Computed values

Calculations on Ag2AlTeSe4 in P1, #1 with r²SCAN+rVV10 yield a band centre from the Fermi level (filled shells, Te 5p) of -3.58 eV, an electrons per atom (filled shells, Se 4p) of 4.6 and a band centre from the Fermi level (filled shells, Se 4p) of -2.87 eV.
With r²SCAN, we obtain for Ti2Nb2GaC3 in P63/mmc a band centre from the Fermi level (filled shells, Ga 4p) of -2.41 eV, an electrons per atom (filled shells, C 2p) of 3.3 and a band centre from the Fermi level (filled shells, C 2p) of -4.02 eV.
Calculations on Y5GeSe4 in Immm, #71 with r²SCAN yield a band centre from the Fermi level (filled shells, Se 4p) of -5.13 eV.
Calculations on La6Ge2Se3S in C2/m, #12 with r²SCAN+rVV10 yield a band centre from the Fermi level (filled shells, Ge 4p) of -1.35 eV, an electrons per atom (filled shells, Se 4p) of 4.5, a band centre from the Fermi level (filled shells, Se 4p) of -4.02 eV, an electrons per atom (filled shells, S 3p) of 4.6 and a band centre from the Fermi level (filled shells, S 3p) of -4.41 eV.